- rhombohedral In2AlGaO6 in R3, #146: r2SCAN energy relative to the composition-weighted average of InAlO3 and InGaO3 in their R32 forms -1.296 meV per atom